Calculated properties

Q: What does RPBE ΔSCF on r2SCAN+rVV10 geometries give for a surface Ni atom (bonded to 4 Si, and to S of the adsorbate; level with the adsorbate-free surface's top heavy atom) beside adsorbed atomic S on clean NiSi(010) (Pnma setting, b the shortest axis) (adsorbed at an areal density of 0.89/nm²) (remark: its lab check passed, but had no case like this; the thin slab distorts; the surface is metastable, as it has a lower form; a bond of the surface opens)?
A: The core-level Ni 2p3/2 binding-energy shift (relative to the substrate's own line) is -0.71 eV.